Simulation summary

optB88-vdW gives CoAsS [Pmn21] a density of states within about 0.2 eV of the Fermi level of 0.100 states/eV per atom. vdW-DF3-opt2 gives GeSiC [Imm2] (-3% uniaxial strain along [100]) a density of states within about 0.2 eV of the Fermi level of 0.205 states/eV per atom, an energy relative to the unstrained cell of 6.038 meV/atom and a uniaxial stress, positive in tension of -2.803 GPa. r2SCAN meta-GGA gives PdAu2Sn4 [R-3m, rhombohedral] (+1% uniaxial strain along [0001]) a density of states within about 0.2 eV of the Fermi level of 0.399 states/eV per atom, an energy relative to the unstrained cell of 0.416 meV/atom and a uniaxial stress, positive in tension of 0.675 GPa. TM gives AgCu [P63/mmc, hexagonal] a density of states within about 0.2 eV of the Fermi level of 0.266 states/eV per atom and a mean Fermi velocity of 7.890 10⁵ m/s.